Simulation summary

tetragonal Mg3VRh4 in P4/mmm, no. 123, (110) surface plane, 8.6 Å film by DFT-LDA => magnetic moment 0.0 μ_B/atom
InSb, In-site Y (YIn), 1 in 16 by r2SCAN meta-GGA => lattice parameter a 6.581 angstrom, average nearest-neighbor distance at the 4-coordinate dopant site 2.976 angstrom, atomic volume change ΔΩ/Ω0 1.129 %
monoclinic MgCuInTe3 in Cm, no. 8, In-site Ga (GaIn), 1 in 6 by DFT (PBEsol) => ΔE_sub 0.0 eV
SrB2PtO6 in R-3 by SevenNet-0 (machine-learned potential) => VRH shear modulus G 41.79 GPa, E_Hill 110.8 GPa, elastic stiffness constant C11 209.5 GPa, elastic stiffness constant C12 85.81 GPa, elastic stiffness constant C13 73.66 GPa, elastic stiffness constant C33 115.2 GPa
orthorhombic Cd3S2Te in Fdd2, no. 43, (010) surface plane, 19.2 Å film by DFT-LDA (remark: doubtful: it includes the strain energy of another functional's geometry) => surface formation energy 0.4 J m⁻²
cubic Fe3Ge in Pm-3m, no. 221, Ge-site Pd (PdGe), 1 in 8 by HSE06 hybrid DFT => average DOS within approximately ±0.4 eV of the Fermi level 0.430 states/eV per atom, spin polarisation near the Fermi level -43.75 %, maximum local spin moment 3.135 μ_B
tetragonal Sr3Nb2O7 in I4/mmm, no. 139, Nb-site Ta (TaNb), 1 in 4 by DFT (PBEsol) => ΔE_sub -0.2 eV
orthorhombic Ba2In2O5 in Pmm2, no. 25, neutral vacancy on the O sublattice (VO) (site 4 of 4), 36-atom cell, from the pure elements by r2SCAN+rVV10 (remark: doubtful: it includes the strain energy of another functional's geometry) => formation energy E_f 3.0 eV
rhombohedral Np2NSb in R-3m, no. 166, (11-20) surface plane, 10.0 Å film by DFT (PBEsol) => mean nearest-neighbour (NN) spacing 2.500 angstrom, film thickness (nucleus to nucleus) 8.276 angstrom, separation of the closest pair of atoms 2.217 angstrom
tetragonal Pd5PbSb in P4/mmm, no. 123 by OFR2 => average DOS within approximately ±0.4 eV of the Fermi level 0.413 states/eV per atom
LaRhSi in P213, (001) surface, 12.7 Å film by rMS-RPBEl => electron work function 3.0 eV
HfAu2In in Fm-3m, Pb substituting for In, 1 in 8 by DFT (PBEsol) => ΔE_sub 1.2 eV
tetragonal Nb5Ir4Pd in P4/mmm, no. 123, (101) surface plane, 8.4 Å film by r2SCAN+SOC => average DOS within approximately ±0.2 eV of the Fermi level 0.796 states/eV per atom
cubic Mg2ScZn in F-43m, no. 216, neutral vacancy on the Mg sublattice (VMg) (next to 4 Mg and 4 Sc), 32-atom cell by mTASK => average DOS within approximately ±0.4 eV of the Fermi level 0.358 states/eV per atom
monoclinic CdZn5SSe5 in Cm, no. 8, neutral vacancy on the Zn sublattice (VZn) (site 5 of 5), 36-atom cell by r2SCAN+D3(BJ)-ATM (remark: doubtful: the moment doesn't fit the electron count, so bands are partly filled on this k-mesh) => total spin moment ms of the cell 1 μ_B, maximum local spin moment 0.171 μ_B
rhombohedral SrBiO3 in R3, no. 146, neutral Li interstitial (Li_{i}), 30-atom cell by r2SCAN meta-GGA => total spin moment ms of the cell 1.001 μ_B, maximum local spin moment 0.157 μ_B
CaYSe2F in P4/nmm, (100) surface, 5.9 Å film by BEEF-vdW (remark: doubtful: the cell's symmetry or starting geometry may have kept it from a lower structure) => CBM depth below vacuum 4.8 eV
orthorhombic Ag2SeO4 in Fddd, no. 70, (001) surface plane, 6.3 Å film by DFT (PBEsol) => surface formation energy 0.3 J m⁻²
Cs2TeO2F4 in C2/m, (010) surface, 12.5 Å film by r2SCAN meta-GGA => CBM depth below vacuum 2.6 eV
trigonal Hf3Zr3C2N4 in P3m1, no. 156, neutral vacancy on the Zr sublattice (VZr) (site 1 of 3), 36-atom cell by vdW-DF3-opt1 => average DOS within approximately ±0.4 eV of the Fermi level 0.249 states/eV per atom
rhombohedral ordered SnS0.2Te0.8 in R-3m, no. 166, (11-20) surface plane, 4.4 Å film by DFT-LDA (remark: doubtful: it includes the strain energy of another functional's geometry) => surface formation energy 0.3 J m⁻²
rhombohedral TlAsTe2 in R3m, no. 160 by HSE06 hybrid DFT => calculated largest energy gap near the Fermi level 0.708 eV, calculated gap between the highest occupied and lowest unoccupied levels 0.708 eV [experimental value: TlAsTe2 (amorphous): optical gap 0.62 eV (300 K)]
monoclinic CdHg4ZnS6 in Cm, no. 8, (010) surface plane, 12.2 Å film by HSE06 hybrid DFT => valence band maximum below the vacuum level 6.3 eV
cubic Y2PdGa in Fm-3m, no. 225, (110) surface plane, 5.0 Å film by DFT-LDA => average DOS within approximately ±0.2 eV of the Fermi level 0.962 states/eV per atom
rhombohedral BaBiO3 in R-3, no. 148, (10-10) surface plane, 7.1 Å film by PET-MAD-S 1.6 (machine-learned potential) => surface formation energy 0.8 J m⁻²
tetragonal PtAuAgZn in P4mm, no. 99, (110) surface plane, 4.1 Å film by HSE06 hybrid DFT => calculated energy gap 0.0 eV
tetragonal RhAuCu2 in P4/mmm, no. 123, (110) surface plane, 5.8 Å film by DFT (PBEsol) => electron work function 5.1 eV
orthorhombic ordered Mg0.5Zn0.5Se in Pna2_1, no. 33 by GAM => hole conductivity effective mass (directional harmonic mean) 0.437 mₑ
tetragonal MnFeCo2Ni4 in P-4m2, no. 115, Mn-site Mo (MoMn), 1 in 4 by r2SCAN meta-GGA => lattice parameter a 3.571 angstrom, lattice parameter c 6.970 angstrom, average nearest-neighbor distance at the 12-coordinate dopant site 2.523 angstrom, atomic volume change ΔΩ/Ω0 0.446 %
tetragonal Ag5Cu3 in I4mm, no. 107, (100) surface plane, 5.9 Å film by HSE06 hybrid DFT => electron work function 4.2 eV
tetragonal TiMo2Al2 in P4/mbm, no. 127, neutral vacancy on the Al sublattice (VAl), 30-atom cell, from the pure elements by r2SCAN-L (remark: doubtful: it includes the strain energy of another functional's geometry) => formation energy E_f 3.0 eV
Hf6NiSe2 in P31m, neutral H interstitial, 27-atom cell, from the pure elements by TM (remark: doubtful: it includes the strain energy of another functional's geometry) => formation energy E_f -0.3 eV